DFT results

At the rev-vdW-DF2 level, Cd4 Hg2 S1 Se1 Te4 [No. 5] shows a ΔH<sub>mix</sub> relative to Cd<sub>2</sub>HgSTe<sub>2</sub> (Imm2) and Cd<sub>2</sub>HgSeTe<sub>2</sub> (Imm2) of -0.237 meV/atom.